Simulation summary

tetragonal Au2Zn2In(101) surface [I4/mmm, tetragonal], 10.7 Å thick film / HSE06 / calculated energy gap: 0.00 eV
monoclinic AgH3NBr(010) surface [P21/m, monoclinic], 11.8 Å thick film / PBEsol / CBM depth below vacuum: 2.76 eV
hexagonal Y2RhSi3 [P63/mmc, hexagonal] / HSE06 / electronic DOS in a window of about ±0.4 eV centered on the Fermi energy: 0.246 states/eV per atom
wolframite-type InVO4, In-site Ti (Ti(In)), site fraction 1/4 / PBE0 / calculated width of the largest electronic gap close to EF: 2.875 eV / calculated gap between the highest occupied and lowest unoccupied levels: 2.875 eV / cell spin magnetic moment: 1 μ_B / highest spin moment of any atom: 0.811 μ_B
tetragonal MgY5Sc4(110) surface [P4/mmm, tetragonal], 7.3 Å thick film / HSE06 / calculated energy gap: 0.00 eV
triclinic Nb2Ru3Ni3Al4 [P1, triclinic], neutral Al vacancy (VAl) (next to 5 Al, 1 Nb, 4 Ni and 4 Ru), 36-atom cell, μi = μi(pure element) / WC (remark: doubtful: it includes the strain energy of another functional's geometry) / E_form: 2.93 eV
triclinic NaCuZr2F11 [P-1, triclinic] / HSE06 (remark: doubtful) / calculated width of the largest electronic gap close to EF: 5.089 eV
Fe2Co3Pt2 [C2/m] / AM05 / electronic DOS in a window of about ±0.4 eV centered on the Fermi energy: 1.146 states/eV per atom / spin polarization near EF: -42.88 % / highest spin moment of any atom: 2.646 μ_B
trigonal Mg2HfPt3(10-10) surface [P-3m1, trigonal], 3.9 Å thick film / r2SCAN / surface energy: 1.61 J m⁻²
monoclinic Y4SiPTe2 [P2/m, monoclinic] / HSE06 / electronic DOS in a window of about ±0.4 eV centered on the Fermi energy: 0.245 states/eV per atom
tetragonal scheelite BiVO4, Bi-site Co (Co(Bi)), site fraction 1/4 / HSE06 (remark: doubtful: it includes the strain energy of another functional's geometry) / substitutional energy: 1.84 eV
SrAg2Te2 [I4/mmm] / HSEsol / calculated width of the largest electronic gap close to EF: 1.170 eV / calculated gap between the highest occupied and lowest unoccupied levels: 1.170 eV
orthorhombic GeO [Pca21, orthorhombic], two-dimensional crystal, 1L / r²SCAN+rVV10 / mean nearest-neighbour (NN) spacing: 1.921 Å / thickness d from the bottommost to the topmost atom: 2.310 Å / unit cell dimension a: 4.736 Å / b: 5.132 Å
tetragonal Cs2CuMnCl6 [I4/mmm, tetragonal] / r²SCAN+rVV10 / volume: 24.8 A^3/atom
monoclinic Ge2SbS3 [P21/m, monoclinic] / r²SCAN+rVV10 / volume: 23.6 A^3/atom
trigonal MgBeSe2(11-20) surface [P3m1, trigonal], 7.8 Å thick film / PBE0@PBE / calculated energy gap: 4.70 eV